HSE06 predicts that Fe at a substitutional site in diamond cubic Si (charge -1, spin 5/2, about Td symmetry, nucleus: Si with 3 Si at 2.34 Å and 1 Fe at 2.39 Å, 2.39 Å from the atom with the most spin, mean of 4 alike) has an integrated spin magnetization in the atom's Voronoi volume of 0.118 electrons, an integrated s spin density inside the atomic PAW sphere of 0.004 electrons, a p-orbital spin population in the atom's PAW sphere of 0.023 electrons and an atomic d spin population ρ_d (PAW sphere) of 0.006 electrons.